Relaxed structures from a DFT study of interstitial O near the interface of Si2N2O on Si(001)

They can include metastable forms and reference structures, such as a clean host or a free molecule. Learned potentials proposed many of the starting structures, and made any amorphous part.

A periodic cell (H8N50O26Si161, charge -2), relaxed in HSE06:
245
Lattice="11.5491 0 0 0 11.5491 0 -0.0578 0.2343 28.0609" pbc="T T T"
N 11.359 0.239 0.11
O 7.35 7.51 0.118
N 3.558 3.398 0.518
Si 6.584 11.511 0.688
Si 9.544 3.872 0.776
Si 5.885 7.699 0.84
Si 9.751 0.109 0.937
Si 1.381 0.413 0.867
Si 1.418 7.864 0.945
Si 5.16 3.747 1.025
Si 10.528 7.819 1.009
Si 2.12 4.065 1.283
Si 9.676 5.875 2.089
Si 5.983 9.683 2.118
Si 1.913 9.894 2.073
Si 5.854 1.82 2.153
Si 5.611 5.786 2.211
Si 9.795 9.7 2.243
Si 9.555 2.034 2.285
Si 1.968 6.064 2.414
Si 1.695 2.1 2.463
Si 7.684 5.849 3.445
Si 3.92 9.795 3.399
Si 3.836 1.912 3.506
Si 7.659 1.982 3.627
Si 11.509 5.814 3.618
Si 7.822 9.638 3.569
Si 0.109 9.785 3.633
Si 3.865 5.973 3.731
Si 11.378 2.048 3.777
Si 3.855 0.061 4.918
Si 3.855 3.896 4.866
Si 7.695 3.959 4.89
Si 7.716 7.727 4.917
Si 0.006 7.797 4.929
Si 3.895 7.938 4.943
Si 7.72 11.581 4.935
Si 11.526 0.091 5.044
Si 11.501 3.971 5.054
Si 5.764 3.948 6.243
Si 1.944 0.081 6.313
Si 5.78 0.068 6.277
Si 1.952 3.905 6.272
Si 9.561 3.956 6.333
Si 1.944 7.806 6.283
Si 5.801 7.826 6.309
Si 9.627 7.772 6.307
Si 9.594 0.058 6.355
Si 5.778 2.024 7.61
Si 1.955 5.837 7.609
Si 5.751 5.852 7.628
Si 1.936 2.01 7.657
Si 9.592 2.015 7.665
Si 9.601 5.853 7.685
Si 1.912 9.71 7.67
Si 5.782 9.736 7.679
Si 9.592 9.689 7.696
Si -0.01 2.008 8.994
Si 3.862 2.03 8.993
Si 7.67 2.017 9.012
Si 0.022 5.803 8.975
Si 3.838 5.823 9.007
Si 7.662 5.836 9.015
Si -0.009 9.698 9.026
Si 3.844 9.721 9.024
Si 7.675 9.735 9.057
Si 0.008 7.722 10.31
Si 3.835 7.758 10.324
Si 7.654 7.769 10.332
Si -0.016 0.1 10.362
Si 3.845 0.132 10.365
Si 7.67 0.13 10.405
Si -0.002 3.903 10.393
Si 3.826 3.91 10.412
Si 7.669 3.908 10.406
Si 9.61 7.726 11.612
Si 9.616 0.107 11.727
Si 1.915 0.161 11.714
Si 5.742 7.727 11.679
Si 1.918 7.755 11.673
Si 5.738 0.129 11.765
Si 1.897 3.896 11.804
Si 5.742 3.88 11.783
Si 9.614 3.89 11.757
Si 9.616 9.644 12.929
Si 1.9 9.731 12.933
Si 9.559 5.865 13.033
Si 5.714 9.667 12.962
Si 5.764 5.827 13.082
Si 1.916 5.874 13.093
Si 1.884 1.99 13.247
Si 5.724 2.005 13.246
Si 9.652 1.98 13.178
Si 7.67 9.535 14.206
Si 11.473 6.002 14.349
Si 3.785 9.664 14.288
Si -0.014 9.808 14.253
Si 7.728 1.934 14.532
Si 3.865 5.813 14.452
Si 7.673 5.773 14.458
Si 3.785 1.968 14.682
Si 11.512 2.031 14.681
Si 7.654 11.356 15.598
Si 7.58 7.739 15.73
Si 3.759 7.79 15.698
Si 11.5 7.988 15.654
Si -0.028 4.207 15.8
Si 3.798 11.39 15.846
Si 7.804 3.891 15.902
Si 11.417 11.462 15.915
Si 3.821 4.021 15.999
Si 9.531 8.207 16.915
Si 5.826 10.655 16.875
Si 1.827 7.837 17.07
Si 5.623 8.138 17.062
Si 5.863 3.656 17.211
Si 1.815 4.682 17.201
Si 1.833 11.008 17.169
Si 9.351 11.102 17.186
Si 9.723 4.415 17.306
O 9.301 0.966 18.035
N 1.675 6.288 17.996
N 1.875 9.395 17.961
N 9.075 9.569 18.043
N 6.038 2.163 18.196
H 10.056 3.328 18.245
O 1.597 3.447 18.226
N 1.976 0.588 18.44
O 5.273 7.215 18.407
Si 9.747 6.565 18.468
N 6.218 4.656 18.624
Si 6.113 0.471 18.698
N 8.229 7.141 19.069
Si 1.69 2.142 19.171
Si 5.419 5.941 19.446
Si 8.822 1.418 19.52
Si 6.577 3.206 19.478
Si 8.268 8.832 19.486
Si 3.281 0.32 19.633
N 11.004 7 19.63
N 4.82 11.175 19.556
Si 1.103 6.504 19.677
Si 1.62 9.431 19.681
N 7.436 0.447 19.837
N 3.317 2.03 19.825
N 8.172 2.977 19.92
H 7.842 6.654 19.872
O 6.778 9.362 19.927
N 4.039 5.106 20.042
O 0.045 9.599 20.035
N 2.067 7.879 20.324
N 0.628 2.429 20.448
O 10.002 1.126 20.547
Si 4.043 3.365 20.598
N 2.466 10.65 20.563
Si 10.822 8.342 20.736
Si 5.463 10.004 20.747
O 5.625 3.032 20.79
N 1.299 5.232 20.761
O 6.2 6.472 20.822
N 9.205 8.759 20.931
Si 2.922 5.397 21.333
N 4.674 8.597 21.436
Si 1.301 3.634 21.483
Si 7.405 0.313 21.563
Si 10.842 2.08 21.653
Si 8.341 3.2 21.655
O 9.918 3.467 21.745
N 2.978 3.752 21.841
Si 3.02 8.135 21.8
N 5.941 11.129 21.974
H 7.56 4.361 22.074
Si 5.849 7.446 22.118
O 11.459 8.086 22.203
Si 2.355 10.88 22.247
N 8.573 10.927 22.324
N 7.9 1.726 22.467
N 3.072 6.588 22.511
Si 8.641 9.268 22.47
O 1.14 0.218 22.742
O 0.489 2.892 22.709
N 7.14 8.433 22.732
O 3.605 11.718 22.741
N 2.436 9.316 22.908
N 10.57 1.257 23.217
Si 5.107 0.328 23.255
Si 9.024 0.658 23.383
H 6.106 2.481 23.38
N 5.211 2.023 23.454
N 5.36 6.458 23.513
H 6.779 8.748 23.631
Si 0.776 1.458 23.78
Si 11.066 8.071 23.787
O 7.946 5.99 23.888
N 9.716 9.155 23.875
N 1.22 4.992 23.962
Si 3.743 6.017 24.045
N 2.325 2.291 24.162
N 10.502 6.552 24.152
Si 3.974 2.674 24.396
N 3.768 4.377 24.504
Si 6.519 6 24.641
Si 2.119 9.426 24.589
Si 2.098 3.882 24.781
Si 11.44 5.311 24.817
Si 9.188 5.864 24.885
N 0.857 8.27 24.877
H 1.673 10.771 24.859
N 5.359 11.383 24.869
N 8.44 11.533 24.926
N 9.997 4.362 25.147
H 5.089 10.464 25.19
Si 9.237 10.054 25.258
O 0.578 0.971 25.382
O 6.597 4.538 25.351
N 3.158 6.819 25.494
O 3.447 9.358 25.612
O 6.441 7.209 25.751
Si 1.474 7.101 26.008
Si 5.438 1.015 26.113
N 4.225 2.185 26.102
N 6.896 1.974 26.194
O 8.228 9.155 26.176
O 10.504 10.554 26.164
N 9.777 1.724 26.331
O 8.815 6.56 26.322
Si 11.029 0.544 26.446
Si 8.263 0.965 26.364
N 0.416 5.877 26.428
Si 9.826 3.402 26.525
N 1.796 3.552 26.471
Si 7.718 7.7 26.621
Si 3.561 8.07 26.618
Si 6.923 3.636 26.673
Si 3.008 2.583 27.22
N 8.428 3.851 27.445
N 2.044 7.925 27.436
Si 0.801 4.54 27.45
O 5.484 11.667 27.495
O 5.869 4.244 27.703
O 4.749 8.162 27.691
H 10.056 8.176 27.662
O 2.408 1.153 27.808
N 10.86 3.823 27.826
N 8.169 0.279 28.022

A periodic cell (H8N50O26Si161, charge +1, net moment 1 μB), relaxed in HSE06:
245
Lattice="11.5491 0 0 0 11.5491 0 -0.0578 0.2343 28.0609" pbc="T T T"
O 7.414 7.444 0.093
N 11.434 0.162 0.155
N 3.649 3.357 0.512
Si 9.579 3.866 0.676
Si 6.624 11.461 0.707
Si 5.941 7.65 0.824
Si 1.492 0.302 0.898
Si 1.431 7.799 0.922
Si 9.797 0.058 0.987
Si 10.544 7.802 1.006
Si 5.245 3.717 1.06
Si 2.183 3.977 1.286
Si 9.696 5.844 2.054
Si 6.028 9.63 2.117
Si 1.961 9.803 2.09
Si 5.907 1.778 2.168
Si 9.581 2.035 2.235
Si 5.655 5.763 2.219
Si 9.828 9.657 2.279
Si 1.984 6 2.383
Si 1.754 2.021 2.47
Si 7.723 5.82 3.442
Si 3.965 9.748 3.403
Si 3.888 1.878 3.524
Si 7.714 1.962 3.626
Si 11.528 5.779 3.598
Si 7.851 9.608 3.585
Si 0.15 9.75 3.648
Si 11.407 2.035 3.746
Si 3.882 5.937 3.712
Si 3.885 3.874 4.87
Si 7.726 3.939 4.893
Si 7.747 7.696 4.923
Si 0.03 7.762 4.929
Si 3.919 7.897 4.941
Si 3.893 11.572 4.923
Si 7.758 11.561 4.938
Si 0 0.079 5.033
Si 11.527 3.948 5.046
Si 5.794 3.936 6.246
Si 1.97 0.071 6.305
Si 5.816 0.053 6.279
Si 1.976 3.892 6.268
Si 9.59 3.942 6.333
Si 1.967 7.785 6.281
Si 5.826 7.799 6.306
Si 9.654 7.753 6.311
Si 9.625 11.591 6.36
Si 5.797 2.014 7.611
Si 1.973 5.826 7.611
Si 5.772 5.839 7.637
Si 1.956 1.999 7.654
Si 9.613 2.005 7.667
Si 9.623 5.842 7.692
Si 1.927 9.699 7.661
Si 5.805 9.717 7.675
Si 9.613 9.674 7.7
Si 0.01 2.009 8.991
Si 3.881 2.033 8.991
Si 7.688 2.022 9.013
Si 0.042 5.799 8.977
Si 3.856 5.819 9.009
Si 7.681 5.835 9.024
Si 0.012 9.694 9.026
Si 3.862 9.72 9.015
Si 7.693 9.726 9.063
Si 0.023 7.723 10.312
Si 3.839 7.762 10.321
Si -0.002 0.103 10.355
Si 3.855 0.133 10.354
Si 7.678 0.132 10.398
Si 0.01 3.905 10.392
Si 3.829 3.913 10.412
Si 7.676 3.915 10.413
Si 7.662 7.768 10.353
Si 9.631 7.727 11.623
Si 9.628 0.125 11.716
Si 1.928 0.186 11.705
Si 5.735 7.728 11.695
Si 1.928 7.767 11.679
Si 5.748 0.153 11.758
Si 1.902 3.913 11.806
Si 5.743 3.897 11.784
Si 9.626 3.904 11.754
Si 9.619 9.664 12.915
Si 1.902 9.759 12.919
Si 9.569 5.868 13.048
Si 5.696 9.693 12.95
Si 5.736 5.83 13.106
Si 1.911 5.889 13.1
Si 1.883 2.012 13.245
Si 5.715 2.027 13.241
Si 9.652 1.998 13.167
Si 7.668 9.531 14.177
Si -0.005 9.878 14.243
Si 3.774 9.726 14.294
Si 11.483 6.029 14.378
Si 7.725 1.958 14.514
Si 3.83 5.824 14.493
Si 7.668 5.775 14.453
Si 3.778 2.011 14.687
Si 11.507 2.078 14.677
Si 7.616 11.367 15.539
Si 11.475 8.058 15.625
Si 7.553 7.745 15.711
Si 3.755 7.845 15.671
Si -0.031 4.228 15.832
Si 7.788 3.902 15.9
Si 3.776 11.458 15.864
Si 11.408 11.534 15.909
Si 3.759 4.026 16.058
Si 5.81 10.663 16.844
Si 9.504 8.267 16.873
Si 1.83 7.951 17.021
Si 5.607 8.15 17.053
Si 9.317 11.123 17.123
Si 5.835 3.666 17.194
Si 1.804 11.139 17.23
Si 9.705 4.465 17.306
Si 1.756 4.69 17.321
O 9.173 1.01 17.934
N 1.682 6.4 17.888
N 1.861 9.506 17.958
N 9.038 9.617 18.019
N 5.998 2.169 18.198
H 10.02 3.403 18.281
O 1.424 3.458 18.382
Si 9.759 6.642 18.439
O 5.28 7.231 18.409
N 1.923 0.678 18.564
N 6.226 4.661 18.607
Si 6.081 0.473 18.663
N 8.234 7.193 19.057
Si 8.746 1.409 19.431
Si 1.685 2.224 19.387
Si 5.433 5.946 19.431
Si 6.552 3.214 19.457
N 11.04 7.182 19.517
Si 8.256 8.878 19.474
N 4.794 11.192 19.534
Si 1.149 6.652 19.567
Si 3.285 0.391 19.683
Si 1.635 9.56 19.689
N 7.395 0.441 19.832
N 3.334 2.096 19.927
N 8.155 2.965 19.883
H 7.859 6.689 19.854
O 6.777 9.402 19.995
N 4.087 5.113 20.071
O 0.064 9.762 20.059
N 2.094 8.024 20.291
O 10.027 1.08 20.358
N 1.337 5.319 20.44
N 2.505 10.731 20.642
Si 4.089 3.441 20.657
Si 10.855 8.453 20.675
Si 5.414 10.03 20.746
O 5.667 3.047 20.825
O 6.25 6.466 20.804
N 0.794 2.271 20.936
N 9.225 8.816 20.909
Si 2.771 5.403 21.192
N 4.695 8.578 21.436
Si 7.333 0.305 21.549
Si 10.744 1.981 21.494
Si 8.326 3.197 21.591
O 9.922 3.378 21.666
Si 3.021 8.139 21.776
N 3.035 3.847 21.906
H 7.615 4.384 22.047
N 5.819 11.223 21.99
Si 5.876 7.434 22.075
O -0.042 8.158 22.142
Si 1.497 3.254 22.175
Si 2.372 10.877 22.318
N 8.508 10.918 22.33
N 7.9 1.726 22.424
N 2.964 6.566 22.476
Si 8.646 9.244 22.452
O 0.394 4.387 22.591
O 3.452 0.398 22.849
N 7.183 8.35 22.765
O 0.989 11.449 22.886
N 2.574 9.318 22.958
N 10.54 1.334 23.136
H 6.246 2.405 23.12
Si 5.001 0.466 23.286
Si 8.964 0.654 23.359
N 5.351 6.39 23.472
N 5.376 2.144 23.578
N 1.555 2.471 23.74
Si 11.082 8.004 23.697
H 6.823 8.672 23.662
Si 0.535 1.106 23.861
Si 11.287 4.934 23.917
N 10.48 6.426 23.863
N 9.735 9.101 23.86
O 7.923 5.69 24.037
Si 3.698 6.056 23.96
N 3.621 4.357 24.479
Si 6.46 5.881 24.613
Si 2.14 9.346 24.607
Si 4.811 3.218 24.752
N 0.86 8.155 24.817
N 5.286 11.386 24.846
Si 2.085 3.649 24.887
N 10.021 4.231 24.927
N 1.094 5.064 24.91
Si 9.295 5.803 24.873
N 8.479 11.508 24.908
H 1.645 10.641 24.957
H 4.918 10.483 25.123
O 6.19 4.258 25.23
Si 9.209 9.981 25.238
O 0.589 0.726 25.435
N 3.225 6.85 25.424
O 3.458 9.356 25.662
O 6.5 6.904 25.857
Si 1.541 7.026 25.935
Si 5.484 0.932 26.117
N 4.354 2.238 26.112
O 8.104 9.082 26.051
N 6.951 1.893 26.201
N 0.779 5.575 26.244
O 9.02 6.622 26.246
O 10.416 10.454 26.243
N 9.848 1.657 26.321
Si 8.332 0.896 26.387
Si 9.906 3.353 26.379
Si 11.03 0.408 26.542
N 1.841 3.184 26.502
Si 7.775 7.606 26.603
Si 3.582 8.047 26.628
Si 6.964 3.519 26.697
N 8.499 3.903 27.24
Si 3.134 2.452 27.316
Si 0.908 4.31 27.43
N 2.042 7.84 27.396
O 5.522 11.622 27.497
N 10.882 3.808 27.712
O 5.973 4.208 27.718
O 4.793 8.1 27.672
H 10.069 8.202 27.662
O 2.61 0.99 27.869
N 8.22 11.78 28.026

A periodic cell (H8N50O25Si161), relaxed in r2SCAN:
244
Lattice="11.5491 0 0 0 11.5491 0 -0.0578 0.2343 28.0609" pbc="T T T"
N 11.456 0.171 0.118
O 7.474 7.387 0.076
N 3.655 3.382 0.456
Si 9.602 3.866 0.608
Si 6.636 11.44 0.695
Si 5.992 7.629 0.793
Si 1.509 0.317 0.867
Si 1.431 7.8 0.919
Si 9.82 0.054 0.961
Si 5.255 3.713 1.021
Si 10.55 7.8 0.985
Si 2.179 4.004 1.217
Si 9.707 5.832 2.017
Si 5.905 1.772 2.136
Si 6.054 9.606 2.097
Si 1.978 9.812 2.064
Si 9.589 2.039 2.191
Si 5.666 5.751 2.191
Si 9.844 9.656 2.259
Si 1.758 2.047 2.425
Si 1.986 5.996 2.367
Si 7.734 5.807 3.419
Si 3.981 9.734 3.383
Si 3.885 1.881 3.499
Si 7.72 1.959 3.59
Si 11.53 5.77 3.58
Si 7.868 9.604 3.573
Si 0.165 9.748 3.63
Si 11.413 2.036 3.711
Si 3.891 5.926 3.689
Si 3.889 3.868 4.857
Si 7.729 3.926 4.874
Si 7.757 7.686 4.906
Si 0.036 7.756 4.913
Si 3.925 7.883 4.925
Si 3.894 11.568 4.897
Si 7.762 11.562 4.918
Si 0.004 0.079 5.009
Si 11.524 3.938 5.027
Si 5.797 3.925 6.235
Si 1.971 0.064 6.288
Si 1.973 3.884 6.254
Si 9.59 3.929 6.323
Si 9.66 7.742 6.302
Si 1.971 7.773 6.27
Si 5.832 7.788 6.294
Si 5.816 11.598 6.263
Si 9.629 11.587 6.345
Si 1.955 1.991 7.643
Si 5.798 2.004 7.607
Si 1.971 5.812 7.603
Si 5.774 5.828 7.63
Si 9.611 1.994 7.663
Si 9.623 5.829 7.685
Si 1.926 9.691 7.651
Si 5.805 9.71 7.664
Si 9.613 9.667 7.69
Si 0.008 1.996 8.991
Si 3.874 2.02 8.988
Si 7.686 2.005 9.016
Si 0.04 5.79 8.977
Si 3.851 5.807 9.003
Si 7.681 5.825 9.024
Si 0.01 9.683 9.023
Si 3.858 9.707 9.012
Si 7.69 9.714 9.059
Si 0.016 7.711 10.317
Si 3.833 7.744 10.322
Si -0.007 0.09 10.361
Si 3.848 0.122 10.359
Si 7.674 0.116 10.408
Si 0.008 3.893 10.397
Si 3.83 3.901 10.414
Si 7.677 3.9 10.417
Si 7.658 7.756 10.357
Si 9.623 7.721 11.635
Si 9.622 0.105 11.731
Si 1.918 0.162 11.719
Si 5.724 7.716 11.699
Si 1.921 7.754 11.689
Si 5.734 0.126 11.768
Si 1.9 3.898 11.814
Si 5.741 3.881 11.79
Si 9.624 3.892 11.768
Si 9.619 9.649 12.944
Si 1.89 9.739 12.949
Si 5.678 9.669 12.972
Si 5.738 5.814 13.117
Si 1.907 5.873 13.114
Si 9.57 5.859 13.066
Si 9.651 1.982 13.185
Si 1.878 1.996 13.259
Si 5.713 2.011 13.251
Si 7.647 9.521 14.185
Si 3.755 9.697 14.329
Si -0.015 9.832 14.285
Si 11.48 6.007 14.402
Si 7.718 1.939 14.53
Si 3.831 5.808 14.504
Si 7.665 5.766 14.475
Si 3.773 1.988 14.7
Si 11.505 2.051 14.701
Si 7.621 11.35 15.559
Si 7.562 7.742 15.731
Si 3.737 7.808 15.718
Si 11.502 8.016 15.688
Si 7.785 3.884 15.924
Si -0.032 4.207 15.863
Si 3.761 11.444 15.896
Si 11.406 11.503 15.948
Si 3.755 4.012 16.07
Si 9.51 8.234 16.908
Si 5.807 10.67 16.86
Si 1.829 7.89 17.109
Si 5.606 8.157 17.065
Si 9.306 11.118 17.144
Si 5.822 3.673 17.207
Si 9.7 4.429 17.341
Si 1.761 4.672 17.341
Si 1.796 11.122 17.265
O 9.152 1.02 17.946
N 1.671 6.329 18.041
N 1.899 9.475 18.003
N 9.037 9.605 18.051
N 5.964 2.182 18.234
H 10.04 3.362 18.309
O 5.256 7.264 18.443
O 1.443 3.524 18.483
Si 9.728 6.606 18.471
N 1.884 0.689 18.597
N 6.188 4.68 18.627
Si 6.056 0.481 18.676
N 8.207 7.176 19.09
Si 8.716 1.438 19.437
Si 1.638 2.234 19.434
Si 5.401 5.967 19.441
Si 6.503 3.239 19.492
Si 8.24 8.87 19.486
N 10.996 7.091 19.616
N 4.767 11.205 19.554
Si 3.25 0.39 19.713
Si 1.085 6.557 19.71
Si 1.641 9.501 19.714
N 7.377 0.454 19.843
N 8.113 2.992 19.92
H 7.836 6.682 19.895
N 3.277 2.087 20.008
O 6.762 9.403 20.011
O 0.053 9.712 20.012
N 4.027 5.147 20.07
O 9.99 1.121 20.379
N 2.08 7.955 20.358
Si 4.011 3.443 20.727
Si 10.832 8.443 20.689
N 2.485 10.699 20.659
N 1.26 5.308 20.794
O 6.214 6.466 20.827
Si 5.403 10.041 20.755
N 0.68 2.458 20.906
O 5.606 3.089 20.858
N 9.21 8.812 20.923
Si 2.86 5.473 21.294
Si 10.704 2.029 21.51
N 4.69 8.599 21.463
Si 7.33 0.31 21.557
Si 8.293 3.229 21.627
O 9.897 3.457 21.73
Si 3.026 8.181 21.834
Si 1.234 3.734 22.007
N 2.97 3.907 21.961
N 5.816 11.228 21.996
H 7.547 4.395 22.074
Si 5.875 7.446 22.1
O -0.004 8.23 22.139
Si 2.352 10.913 22.332
N 8.509 10.922 22.33
N 7.892 1.736 22.436
Si 8.647 9.247 22.467
N 3.019 6.627 22.551
O 3.441 0.434 22.848
N 7.186 8.355 22.784
O 0.976 11.521 22.866
N 2.569 9.368 22.997
N 10.51 1.359 23.129
H 6.251 2.402 23.105
Si 4.993 0.475 23.281
Si 8.959 0.655 23.367
N 5.397 6.389 23.494
N 5.376 2.149 23.559
N 1.42 2.645 23.627
Si 11.367 4.841 23.656
N 10.533 6.382 23.707
Si 11.1 7.98 23.676
H 6.847 8.645 23.702
Si 0.537 1.222 23.812
N 9.742 9.072 23.858
O 7.989 5.667 24.005
Si 3.753 6.069 24.015
N 3.66 4.375 24.487
Si 6.535 5.862 24.597
Si 2.108 9.392 24.64
Si 4.828 3.219 24.738
Si 2.081 3.685 24.797
N 10.101 4.189 24.827
N 1.121 5.118 24.765
Si 9.405 5.766 24.788
N 0.86 8.167 24.816
N 5.286 11.383 24.835
N 8.483 11.481 24.906
H 1.588 10.679 24.98
H 4.942 10.468 25.104
O 6.234 4.24 25.198
Si 9.25 9.969 25.236
O 0.62 0.819 25.393
N 3.258 6.862 25.452
O 3.419 9.389 25.702
O 6.587 6.869 25.853
Si 1.552 7.027 25.911
Si 5.492 0.921 26.113
N 4.374 2.233 26.091
N 0.737 5.593 26.133
O 8.168 9.071 26.084
N 6.964 1.877 26.192
O 9.134 6.621 26.161
O 10.491 10.467 26.189
N 9.856 1.652 26.293
Si 9.943 3.352 26.295
Si 8.345 0.883 26.375
N 1.86 3.216 26.423
Si 11.072 0.437 26.496
Si 7.873 7.566 26.587
Si 3.586 8.063 26.646
Si 6.993 3.513 26.66
N 8.533 3.924 27.159
Si 3.134 2.475 27.259
Si 0.916 4.339 27.337
N 2.043 7.818 27.399
O 5.529 11.595 27.484
N 10.906 3.808 27.649
O 4.836 8.114 27.648
H 10.091 8.212 27.636
O 6.007 4.204 27.69
O 2.611 1.012 27.82
N 8.235 11.759 28.009
